formula & theory & remark & d(Ti–N) at the transition state for the bond being cleaved [angstrom] & Q_ads^TS (Bader, net) [e] & ΔE_ZPE‡ for the forward reaction [eV] \\
\hline
surface reaction TiNBr(ads) → TiBr(ads) + N(ads) on TiN(100) with mixed N/Ti termination & rev-vdW-DF2 & the saddle has no imaginary mode on a rigid slab & 3.59 & -0.51 & -0.01 \\